Calculated properties

At the r2SCAN ΔSCF on r2SCAN+rVV10 geometries level, a Cl atom (bonded to W) of intact adsorbed WOCl4 on bare TiN(100) (coverage 0.86 per nm²) (remark: not checked against measurements) shows a Cl 2p3/2 BE shift, initial-state part (adsorbate-free surface WF added, reference: Cl bonded to W in gas-phase WOCl4) of -3.55 eV.